[RPBE//r²SCAN+rVV10] bare SrO-terminated tetragonal SrTiO3(001), etch step SF4(g) → F (on 2 Sr) + F (on 3 Sr and 1 Ti) + SF2 (on 2 O and 2 Sr), with the surface's Ti-O, Sr-O and Sr-O parted (SF4 breaking its S-F bond), 1.21 nm² slab cell (remark: not checked against measurements; the path starts from an adduct; the saddle covers only a later part of the step): activation energy from the initial state = 0.00 eV, TS energy relative to separated reactants = -2.05 eV
[PBE0-D3(BJ)] gas-phase reaction AlH2(iPr-amd) → AlH2(CH3) + CH3CH(CH3)NCNCH(CH3)CH3, iPr-amd: N,N'-diisopropylacetamidinate (remark: the same calculation in ωB97M-V missed its lab check on main-group barriers; the saddle lies below the separated products; a bond opens before this saddle, over an unknown barrier): ΔS‡ at 298 K and 1 bar for one step = 10 J/(mol K)
[r²SCAN] amorphous In-Zn mixed oxide with a molar In-to-Zn ratio of 1:1, O atom (bonded to 4 In; 3.92 Å from the defect) at an O vacancy holding one H (charge +1; as H on metal; the missing O was bonded to 1 In and 3 Zn; nearest metals Zn at 2.0 Å, In at 2.2 Å, Zn at 2.3 Å, In at 3.0 Å and Zn at 3.1 Å) (remark: not checked against measurements; a learned potential made the glass; includes a lasting rearrangement of the glass; without the cell's charged background, about 0.2 eV higher per unit of positive charge; with the core hole its sign may differ): O 1s BE shift (initial state only) vs. mean O BE of the defect-free film = -0.11 eV, O 1s binding energy shift in the initial-state approximation, relative to the same atom without the defect = 0.07 eV
[DD-r²SCAN] alpha-Al2O3 (R-3c), C on Al's site next to Ca on Al's site, in its lowest form at each charge (remark: the supercell may bias an open shell's anisotropy; not checked against measurements): minimum eigenvalue of the elastic dipole tensor P(q = -1), electron chemical potential at the VBM (positive for a defect that expands the host) = 10.5 eV, intermediate principal value of the elastic dipole tensor (positive = expansive) for charge state -1, Fermi level at the VBM = 25.3 eV, maximum principal elastic dipole, charge -1, EF − E_VBM = 0 (positive for expansion) = 39.6 eV
[r²SCAN ΔSCF on r²SCAN+rVV10 geometries] α-cristobalite SiO2(101) slab with single (Q3) silanols at a coverage of 4.9 nm⁻², C atom (in C7H11NZr; bonded to 3 H and N; one of 2 alike) of the adsorbed product of the step O-Zr(C5H5)(NMe2)2* + H → O-Zr(C5H5)(NMe2)* + HNMe2 (earlier: ZrCp(NMe2)3 binds at O-H and loses NMe2 as HNMe2), at a coverage of 0.61/nm² (remark: not checked against measurements; the product may have lower forms): C 1s core-level shift relative to C bonded to 3 H and N in gas-phase ZrCp(NMe2)3 = -0.39 eV, initial-state part of the C 1s shift (relative to C bonded to 3 H and N in gaseous ZrCp(NMe2)3) = 0.25 eV
[RPBE ΔSCF on r²SCAN+rVV10 geometries] clean Rh(111), C atom (in C2H4; bonded to 2 H and C, and to Rh of the surface; one of 2 alike) of the adsorbed product of the step Et* → CH2=CH2* + H* (earlier: Et is adsorbed alone), at a coverage of 1.01/nm² (remark: not checked against measurements; the product may have lower forms): vacuum-referenced C 1s binding-energy shift (work function of the adsorbate-free surface added) vs. gas-phase C2H6 (C bonded to 3 H and C) = -1.98 eV
[HSE06] AlN (aluminum nitride), molybdenum dopant on an aluminum site, μ_tot(q = +3) = 0 μB, μ_tot(q = +2) = 1 μB (remark: such values missed their lab check): full width at half maximum of the emission band at 0 K for electron capture at charge +3 = 0.56 eV
[r²SCAN] amorphous In-Ga mixed oxide with a molar In-to-Ga ratio of 2:1, O atom (bonded to 2 In and 1 Ga; 3.02 Å from the defect) at an O vacancy (charge +2; the missing O was bonded to 3 In; nearest metals In at 2.3 Å, In at 2.6 Å, Ga at 2.9 Å, In at 3.3 Å and Ga at 3.4 Å) (remark: not checked against measurements; a learned potential made the glass; without the cell's charged background, about 0.2 eV higher per unit of positive charge; with the core hole its sign may differ): O 1s BE shift (initial state only) vs. mean O BE of the defect-free film = 0.16 eV, O 1s binding energy shift in the initial-state approximation, relative to the same atom without the defect = 0.09 eV
[DD-PBE0 on HSE06 geometries] rutile (titanium dioxide), molybdenum dopant on a titanium site, charge -1, spin 3/2, about D2h symmetry, nucleus: Ti with 6 O at 1.90 to 2.01 Å, 2.95 Å from the atom with the most spin, mean of 2 alike (remark: hardly checked against measurements for such a metal; much of the isotropic part may be the PAW potential's error; the orbital term is left out, and may be large): isotropic part of the ⁴⁷Ti hyperfine tensor = -0.39 MHz
[HISS] substitutional W on an Hf site near the amorphous HfO2/amorphous SiO2 interface, 0.3 Å from interface 2 in a-HfO2, coordinated by 7 O (remark: one site in one model; the glass itself may hold the carrier; includes a wider rearrangement of the stack; not converged with the cell's size; the same calculation in HSE06 missed its lab check): E(-3/-4) − EV, with EV of amorphous HfO2 = 6.28 eV
[r²SCAN+rVV10] O-deficient, Al-doped monoclinic Hf0.75Zr0.25O2 (P21/c), 6.25% of cation sites holding Al and 1.56% of O sites empty for charge neutrality, stress-free, Hf23Zr7Al2O63 SQS supercell, one configuration: effective coordination of O atoms = 3.3, mean interatomic distance from O to its bonded neighbors = 2.109 Å
[r²SCAN] amorphous In-Zn mixed oxide with a molar In-to-Zn ratio of 1:2, Zn atom (bonded to 5 O; to 4 O without the defect; 2.31 Å from the defect) at an O vacancy (charge +2; the missing O was bonded to 1 In and 3 Zn; nearest metals Zn at 1.9 Å, Zn at 2.3 Å, In at 2.3 Å, Zn at 2.6 Å and Zn at 2.9 Å) (remark: not checked against measurements; a learned potential made the glass; without the cell's charged background, about 0.2 eV higher per unit of positive charge; with the core hole its sign may differ): Zn 1s BE shift (initial state only) vs. mean Zn BE of the defect-free film = 0.24 eV, Zn 1s binding energy shift in the initial-state approximation, relative to the same atom without the defect = -0.09 eV
[RPBE//r²SCAN+rVV10] bare β-Ga2O3(010), etch step *Ga + *OH + HCl(g) → *Ga-Cl + H2O(g) (HCl turning OH into H2O; once the site has reacted with 1 HCl), 1.37 nm² cell (remark: not checked against measurements; a barrierless path may exist; the surface is metastable, as it has a lower form): energy barrier from the adsorbed reactants to the transition state = 0.29 eV, barrier height relative to the separated reactants = 0.34 eV, ΔE‡_rev (adsorbed products → TS) = 0.94 eV
[r²SCAN] Ti3SiC2 (titanium silicon carbide) (P6_3/mmc, hexagonal), lithium dopant on a silicon site: local magnetic moment on Li = 0 Bohr magnetons, trace of the relaxation volume tensor = 4.4 Å^3, closest Li-Ti contact = 2.76 Å, closest Li-Si contact = 2.87 Å
[binary-encounter-Bethe (BEB) theory on G0W0 levels//ωB97X-D3(BJ)] gaseous guan, name: the neutral radical of the N,N'-diisopropyl-2-dimethylamidoguanidinato ligand (remark: not checked against measurements): total electron-impact ionization cross section at 10 eV = 0.326 Å², total electron-impact ionization cross section at 12 eV = 1.25 Å², total electron-impact ionization cross section at 15 eV = 4.20 Å², total electron-impact ionization cross section at 20 eV = 11.3 Å², total electron-impact ionization cross section at 30 eV = 21.8 Å², total electron-impact ionization cross section at 50 eV = 30.6 Å²
[r²SCAN ΔSCF] amorphous In-Zn mixed oxide with a molar In-to-Zn ratio of 1:3, O atom (of a hydroxyl; neighbours Zn at 1.99 Å (which has 4 O), Zn at 1.99 Å (3 O), Zn at 2.25 Å (4 O); H at 0.993 Å; 0.99 Å from the defect) at an O vacancy holding two H (charge +2; as one H on metal and a hydroxyl; the missing O was bonded to 4 Zn; nearest metals Zn at 1.9 Å, Zn at 1.9 Å, Zn at 2.1 Å, Zn at 3.2 Å and Zn at 3.4 Å) (remark: a learned potential made the glass; without the cell's charged background, about 0.2 eV higher per unit of positive charge): O 1s binding energy relative to the average for oxygen in the defect-free film = 1.99 eV
[r²SCAN] HfN (Fm-3m), Nb on Hf's site at the coherent twin boundary through the cations on (111) (remark: not checked against measurements; the reference site may not be converged): E_seg at the site nearest the fault plane, negative for binding = 0.120 eV, change in fault energy per 1% of sites, estimated for a dilute random solid solution = 6.4 mJ/m²
[transition-state theory on HSE06-D3(BJ)//r²SCAN+rVV10 with a ωB97M-V cluster correction] 4H-SiC(0001), with one OH on each top Si atom, reaction O-H* + WF6 → O-WF5* + HF (first ligand exchange), 0.98 nm² cell (remark: r2SCAN+rVV10 missed its lab check on barriers; a lower path may exist; on the hexagonally stacked one of this polytype's two terraces): log10 k (s⁻¹) for barrier crossing from the adsorbed state, 300 °C = 2.9, log10 k (s⁻¹) for barrier crossing from the adsorbed state, 400 °C = 4.0
[LAK on r²SCAN geometries] a-InGaZnO (In:Ga:Zn = 5:1:3), O atom (bonded to 3 In and 1 Zn; 2.53 Å from the defect) at an O vacancy holding two H (charge +2; as one H on metal and a hydroxyl; the missing O was bonded to 2 In and 2 Zn; nearest metals In at 1.9 Å, Zn at 2.1 Å, Zn at 2.2 Å, In at 2.6 Å and Zn at 3.7 Å) (remark: such values missed their lab check; a learned potential made the glass): C_Q(¹⁷O) = -1.94 MHz
[optB88-vdW//rev-vdW-DF2] reaction Ni(CH2CHCH2)(Cp)* → Ni(Cp)* + CH2CHCH2* on Ni-terminated δ-Ni2Si(100) (axes b < a < c) precovered with 1.9 CH2CHCH2 per nm², slab cell with a surface area of 1.05 nm² (remark: the same calculation in rev-vdW-DF2 missed its lab check on clean surfaces' barriers; the layer rearranges into a higher form than its reference, and a lower one may exist; no saddle was found on the path): barrier along the proposed path, relative to the gas-phase reactant = -1.44 eV
[rev-vdW-DF2] Ge(100)-(2×1), with one H on each dimer atom, band of the skeletal bend at Ge bonded to three Ge and N (mixed with the torsion of CH3 bonded to N; motion of the slab's own bonds; one mode per cell) at the reacting site after the step Ge-H* + SiMe3(NMe2) → Ge-NMe2* + SiHMe3, 1.3 nm² cell (remark: not checked against measurements; the product may have lower forms): infrared intensity per cell for polarization perpendicular to the surface = 0.0 km/mol
[r²SCAN on HSE06 geometries] cubic yttria, silicon dopant on an yttrium site, charge +2, spin 1/2, on the Y site with 6 O at a mean 2.28 Å, about C1 symmetry, nucleus: Y with 6 O at 2.19 to 2.43 Å, 2.31 Å from the atom with the most spin: atomic spin population (Voronoi partitioning) = -0.007 electrons
[RPBE on rescaled r²SCAN geometries] CoAl (Pm-3m), He trapped at a vacancy of Al, He next to 8 Co and 6 Al (remark: not checked against measurements; run without spin, though r2SCAN would give the crystal moments): vacancy trapping energy of interstitial helium neglecting zero-point energy (positive when trapping is favorable) = 3.56 eV, energy released when the vacancy captures an interstitial He atom (positive if exothermic, with r²SCAN zero-point correction) = 3.57 eV
[HSE06 on r²SCAN geometries] a-InGaZnO (In:Ga:Zn = 3:1:1), O atom (neighbours Ga at 1.92 Å (which has 3 O), Zn at 1.96 Å (4 O), In at 2.06 Å (5 O), In at 2.31 Å (5 O); 2.42 Å from the defect) at an O vacancy with one H 2.9 Å away (charge 0; as H on metal; the missing O was bonded to 2 In, 1 Ga and 1 Zn; the metals nearest to the vacant site are Ga at 1.6 Å, In at 2.2 Å, In at 2.3 Å, Zn at 2.4 Å and Ga at 3.2 Å) (remark: a learned potential made the glass; the structure isn't a minimum in HSE06; it may ionize in a larger cell; this form is never the stable one in HSE06): integrated s spin density within the atom's PAW sphere = 0.008 electrons, p contribution to the atom's net spin in its projector augmented-wave (PAW) sphere = 0.068 electrons